Relaxed structures from a DFT study of the gas-phase ligand exchange RuF5 + SiH(CH3)3 → RuHF4 + SiF(CH3)3

They can include metastable forms and fragments. Learned potentials proposed many of the starting structures.

The products' complex (3 C, 5 F, 10 H, 1 Ru and 1 Si atoms, quartet), relaxed in ωB97X-D3(BJ):
20
pbc="F F F"
Ru 0.058 2.177 2.271
F 0.747 3.615 1.361
F -1.413 3.166 2.738
F 1.604 1.228 1.923
F -0.545 0.778 3.303
F -1.057 0.743 -0.322
C 1.459 0.054 -1.356
H 2.102 -0.778 -1.687
H 1.976 0.577 -0.537
H 1.344 0.751 -2.201
Si -0.18 -0.594 -0.789
H -0.62 1.582 0.977
C -1.176 -1.359 -2.154
H -1.302 -0.658 -2.994
H -0.669 -2.26 -2.536
H -2.175 -1.656 -1.799
C -0.06 -1.667 0.715
H 0.477 -2.598 0.47
H -1.058 -1.94 1.093
H 0.49 -1.162 1.524

The reactants' complex (3 C, 5 F, 10 H, 1 Ru and 1 Si atoms, quartet), relaxed in ωB97X-D3(BJ):
20
pbc="F F F"
Ru -0.456 2.149 0.763
F -1.49 2.874 -0.568
F -1.956 1.411 1.533
F 0.596 1.21 1.963
F 1.067 2.648 -0.145
F -0.498 3.647 1.792
C -0.632 -1.574 1.134
H -0.401 -2.65 1.065
H -1.726 -1.455 1.14
H -0.232 -1.185 2.08
Si 0.115 -0.707 -0.314
H -0.483 0.759 -0.309
C 1.95 -0.51 -0.323
H 2.314 -0.132 0.642
H 2.415 -1.491 -0.518
H 2.265 0.186 -1.114
C -0.603 -1.207 -1.95
H -0.304 -2.245 -2.175
H -0.237 -0.562 -2.763
H -1.703 -1.165 -1.934
